Computed values

## tetragonal WSi2 (space group I4/mmm, #139), freestanding (110) thin film (t = 0.68 nm), [1-1-1] transport, 3 ML slab, 300 K
r2SCAN results
remark: not checked against measurements
ballistic conductance divided by width (Gb/W): 7.09 G₀/nm
ballistic conductance per unit area: 0.806 ×10¹⁵ S/m²
Sharvin conductance per unit area relative to the bulk value: 5.29
electrical conductivity normalized to the bulk value for the same constant relaxation time: 2.71

## scission of surface-bound CHCHCHC into surface-bound CHCHC and CH on Ru(0001)
harmonic transition-state theory on rev-vdW-DF2 results
remark: this method missed its lab check on barriers
log10 of the forward rate constant in s⁻¹ at 200 °C: 4.5
log10 of the forward rate constant in s⁻¹ at 300 °C: 6.0
log10 of the forward rate constant in s⁻¹ at 400 °C: 7.0
common logarithm of the rate constant of the back reaction in s⁻¹ per site, at 300 °C and unit coverages: 5.2

## clean NiAl(110) slab, surface Al atom (bonded to 6 Ni and 3 Al, and to F of the adsorbate; 0.2 Å above the adsorbate-free surface's top heavy atom; one of 4 alike) beside intact adsorbed MoF6, adsorption density 1.08 nm⁻²
RPBE ΔSCF on r²SCAN+rVV10 geometries results
remark: its lab check passed, but had no case like this; partly dissociated, with a bond stretched by over 18%; its calibration, in a metal, may not carry over
Al 2p3/2 core-level binding energy (CLBE, Fermi-level reference, aligned to one measured peak): 72.89 eV

## gas-phase reaction cod → cyclo[CH2CH2CHCHCH2CHCHCH] + H, cod: 1,5-cyclooctadiene
r²SCAN-D4//PBE0-D3(BJ) results
remark: not checked against measurements
ΔHr(T = 298 K): 326.8 kJ/mol